DFT results

interstitial O in amorphous In-Ga-Zn-O with an In:Ga:Zn atomic ratio of 1:3:2 (at a site where it rests at charge 0 as a peroxide ion, with O bonded to Ga at 1.88 Å, Zn at 2.08 Å, and O bonded to Ga at 1.84 Å) was studied in HSE06 (remark: a learned potential made the glass; not checked against measurements, and a related check on crystals missed; a single hole may be bound too weakly; one site in one model), where its (0/-1) level's depth below the conduction band minimum equals 1.08 eV, its (-1/-2) level's depth below the conduction band minimum equals 1.54 eV, its (0/-1) level relative to the valence band maximum equals 1.76 eV and its (-1/-2) level relative to the valence band maximum equals 1.29 eV. N on O's site in amorphous In-Ga oxide (In:Ga = 1:1) (mean over sites) was studied in HSE06 (relaxed in HSE06) (remark: a learned potential made the glass; not checked against measurements, and a related check on crystals missed), where its (+1/0) level's depth below the conduction band minimum equals 0.65 eV, its (0/-1) level's depth below the conduction band minimum equals 0.89 eV, its (+1/-1) level relative to the valence band maximum equals 1.94 eV, its (+1/0) level relative to the valence band maximum equals 2.07 eV and its (0/-1) level relative to the valence band maximum equals 1.82 eV. O_i in a-In-Ga-O (In:Ga = 2:1) (site whose relaxed q = 0 state is a peroxy group, bonds in Å: first O to Ga 1.98 and In 2.26, second O to In 2.22 and 2.24) was studied in HSE06 (relaxed in HSE06) (remark: a learned potential made the glass; not checked against measurements, and a related check on crystals missed; one site in one model), where its (0/-1) level's depth below the conduction band minimum equals 0.35 eV, its (-1/-2) level's depth below the conduction band minimum equals 1.21 eV, its (0/-2) level relative to the valence band maximum equals 1.66 eV, its (0/-1) level relative to the valence band maximum equals 2.09 eV and its (-1/-2) level relative to the valence band maximum equals 1.23 eV. the O-site F dopant in low-density a-InGaZnO4 (5.53 g/cc) (at an O site with original bond lengths of 1.81 and 1.90 Å (Ga–O) and 2.14 Å (In–O)) was studied in HSE06 (relaxed in HSE06) (remark: a learned potential made the glass; not checked against measurements; one site in one model; includes a lasting rearrangement of the glass), where its (+1/-1) level's depth below the conduction band minimum equals -0.78 eV.